First-principles data

| Crystal | Symmetry | Case | Theory | Remark | Result |
|---|---|---|---|---|---|
| a-InGaO (In:Ga = 3:1) | - | O atom (bonded to 2 In and 1 Ga; 2.78 Å from the defect) at an O vacancy holding two H (charge 0; as two H on metals; the missing O was bonded to 2 In and 2 Ga; nearest metals Ga at 1.8 Å, In at 2.3 Å, Ga at 2.5 Å, In at 2.6 Å and Ga at 3.5 Å) | r2SCAN | not checked against measurements; a learned potential made the glass; with the core hole its sign may differ | initial-state chemical shift of the O 1s binding energy from its mean in the defect-free film -0.05 eV; initial-state oxygen 1s core-electron binding energy minus that of the same atom without the defect 0.04 eV |
| amorphous SiO$_2$ with 4.1 OH/nm² | - | reaction O-H* + O-VCl3* → (O)2VCl2* + HCl (later ligand exchange; following O-H* + VCl4 → O-VCl3* + HCl; the grafted V is bonded to one O and one OH of the surface), periodic surface cell, 1.45 nm² | RPBE//r²SCAN+rVV10 | not checked against measurements; one patch of a glass that a learned potential made | reaction energy to the separated products 0.16 eV; energy change of reaction up to the adsorbed products 0.29 eV; E$_{des}$ (product) -0.14 eV |
| 3C-carborundum | F$\bar{4}$3m, no. 216 | Co at the C position, +2 charge state, spin 1/2, Co relaxed to an interstitial-like position next to its vacated site | PBEsol (partly with r²SCAN force constants) + T-matrix | not checked against measurements; the defect's scattering is probably a little low; a charged defect's resonance can depend on the cell's size; leaves out scattering by the defect's spin or reorientation; from a small supercell, whose images affect the defect strongly; the force constants are rough; sensitive to a small gap between the defect's levels | lowest resonance frequency in phonon scattering from the phase shifts, including broad resonances 3.7 THz |
| bond scission SiH$_3$Cl* → SiH$_2$Cl* + H* on Ru/Si-terminated CsCl-structure RuSi(110) bearing 2.1 coadsorbed trimethylenemethane per nm² | - | 0.97 nm² cell, tmm: trimethylenemethane | harmonic transition-state theory on r²SCAN+rVV10//rev-vdW-DF2 | the same calculation in rev-vdW-DF2 missed its lab check on clean surfaces' barriers; it may split as it lands | log10 of the rate constant of the forward reaction in s⁻¹ at 200 °C 9.6; log10 of the rate constant of the forward reaction in s⁻¹ at 300 °C 10.3; log10 of the rate constant of the forward reaction in s⁻¹ at 400 °C 10.7 |